First-principles data

| crystal | space group | case | theory | remark | result |
|---|---|---|---|---|---|
| (100) Ca₂LaIr surface | Pnma, #62 | 7.5-Å-thick slab | vdW-DF-cx | - | DOS near E_F (about ±0.2 eV) 0.829 states/eV per atom |
| (112̄0) Co₂NiCu₃ surface | P3m1, #156 | 3.7-Å-thick slab | HSE06 | - | E_vac − E_F 4.13 eV |
| Ba₂Nb₅O₉ | P4/mmm, #123 | Lu dopant on a Ba site, 1 out of 4 | PBEsol | - | DOS near E_F (about ±0.4 eV) 0.247 states/eV per atom |
| Rb2VAs2 | Ibam | Cr substituting for V, 1 in 6 | PBEsol | doubtful: it relaxed to a cell whose proportions differ from the given one's by over 8% | theoretical energy gap between occupied and unoccupied states 0.163 eV |
| (100) ZrCoBC surface | P4/nmm, #129 | 6.7-Å-thick slab | vdW-DF3-opt1 | - | theoretical bandgap 0.00 eV |
| CaSn2Te3 | - | (001) film, about 13 Å thick ({110} on the underlying cubic axes), with S for the outermost Te | HSE06 | - | ionisation energy 5.25 eV |
| CoNi₂Sn₄ | R3̄m, #166 | Al dopant on a Ni site, 12.5% Al-doped | revTPSS | - | DOS near E_F (about ±0.4 eV) 0.528 states/eV per atom |
| SrAgCuSi₂ | I4̄m2, #119 | Pt dopant on an Ag site, 1 out of 5 | vdW-DF3-opt2 | doubtful: it includes the strain energy of another functional's geometry | energy of substitution -1.60 eV |
| (010) Ga₆P₅Sb surface | Cm, #8 | 5.9-Å-thick slab | HSE06 | - | electron affinity χ 4.65 eV |
| MgCdZnTe₃ | Imm2, #44 | Se dopant on a Te site (next to 2 Mg and 2 Zn), 1 out of 15 | r2SCAN | - | theoretical largest eigenvalue gap in the neighborhood of the Fermi level 1.740 eV; theoretical energy gap between occupied and unoccupied states 1.740 eV |
| Zr₇SnNb₂C₄N₆ | P1, #1 | closely spaced impurity pair | HSE06 | doubtful: it includes the strain energy of another functional's geometry | energy change ΔE on forming the pair from isolated defects -0.133 eV |
| Sc₅PdNi₄ | P4/mmm, #123 | neutral Pd-on-Sc antisite (site 1 of 3), 40-atom supercell, referenced to the pure elements | PBEsol | - | defect formation energy 0.39 eV |
| Hf₃Se₂ | I4/mmm, #139 | 2D form, 1L nanosheet | r²SCAN+rVV10 | - | theoretical bandgap 0.00 eV |
| Ti₂ZnSb₃ | P4̄m2, #115 | neutral vacant Sb site (5-fold site), 24 atoms per supercell | r2SCAN | - | average outward breathing displacement of the defect's nearest neighbours 0.123 Å; largest displacement of a host atom 0.169 Å |
| AuSn2Sb | R-3m | (10-10) surface, 3.6 Å film | PBEsol | - | E_vac − E_F 4.37 eV |
| Cd₂OS | I4̄2d, #122 | P dopant on a S site, 12.5% P-doped | r2SCAN | - | net magnetic moment of the simulation cell (spin only) 1 μ_B; maximum atom-resolved spin moment 0.280 μ_B |
| Y₄BSeS₂ | Cmmm, #65 | - | HSEsol | - | theoretical bandgap 0.00 eV |
| (100) SrO₂ surface | Cmcm, #63 | 5.2-Å-thick slab | HSE06 | - | theoretical direct band gap 3.897 eV |
| (100) V₄WRu surface | Cmmm, #65 | 10.5-Å-thick slab | optB88-vdW | - | E_vac − E_F 4.87 eV |
| Al₂Fe₂₅ | I4/mmm, #139 | middle pair | HSE12s | - | DOS near E_F (about ±0.4 eV) 0.444 states/eV per atom; spin polarization near the Fermi level -55.85 %; net magnetic moment of the simulation cell (spin only) 75.53 μ_B; maximum atom-resolved spin moment 3.324 μ_B |
| ScIrBi | F-43m | (110) surface, 9.0 Å film | LDA | - | DOS near E_F (about ±0.2 eV) 0.818 states/eV per atom |
| 2H-CuAlO2 | P63/mmc | Rh substituting for Cu, 12.5% Rh | HISS | - | theoretical energy gap between occupied and unoccupied states 1.416 eV |
| LaIr₂SiGe | I2₁2₁2₁, #24 | - | r2SCAN | - | enthalpy of formation -1.00 eV per atom |
| TaAu₅ | - | (101̄0) surface slab, thickness ≈ 13 Å, indexed as {11-20} in the underlying hexagonal cell, Hg substituted for the outermost Au | r2SCAN | - | DOS near E_F (about ±0.2 eV) 0.526 states/eV per atom |
| (100) YAu₃Ga₂ surface | C2/m, #12 | 15.2-Å-thick slab | PBEsol | doubtful | DOS near E_F (about ±0.2 eV) 0.393 states/eV per atom |
| ZnSnSbBi | R3m, #160 | - | PBEsol | - | volume per atom 32.5 Å3/atom |
| (110) Pb₃Sn₂Se₂Te₃ surface | C2/m, #12 | 8.3-Å-thick slab | r2SCAN | - | electron affinity χ 3.79 eV |
| ZnInSn | F4̄3m, #216 | Ga dopant on a Zn site, 1 out of 8 | SevenNet-l3i5 (machine-learned potential) | - | energy of substitution 0.09 eV |
| SnSi₃ | P3m1, #156 | neutral vacant Si site (site 4 of 9), supercell of 36 atoms, under silicon-rich conditions | r2SCAN | - | defect formation energy 3.55 eV |
| Hf₄CuGa | P4/mcc, #124 | - | r2SCAN | - | DOS near E_F (about ±0.4 eV) 1.039 states/eV per atom |
| Sc₄BBi₂ | I4/mmm, #139 | Sn dopant on a Bi site, 1 out of 10 | PBEsol | - | DOS near E_F (about ±0.4 eV) 0.583 states/eV per atom |
| Hf₃ZrMo₂Si₄ | Amm2, #38 | - | PET-MAD-S 1.6 (machine-learned potential) | - | K_0 159 GPa |